Crystal  Space group  System  Method  Remark  Core-level Ga 2p binding-energy shift (relative to the perfect crystal) [eV]
monoclinic InGaZnO4  #10  point defect Hf_Ga, Ga and Zn ordered in rows, charge +1, atom: Ga with 5 O at 1.87 to 2.41 Å, 3.2 Å from the defect  HSE06 ΔSCF on r²SCAN geometries  such values missed their lab check, which had only other elements  0.55